Computed values

AlNaSe2 in I-42d / DFT (LDA) / theoretical band gap 2.37 eV
trirutile MgO6Ta2, manganese at the magnesium position, 1 out of 4 / HISS (remark: doubtful: differences from other cells or methods may come from unequal k-meshes, smearings or other settings) / largest spin moment on one atom 4.402 μB